DFT results

Crystal, Space group, Functional, First-neighbor distance r(Ti–Co) [Å], First-neighbor distance r(Ta–Co) [Å]
Ti5TaCo6, Cmmm, r2SCAN, 2.58, 2.61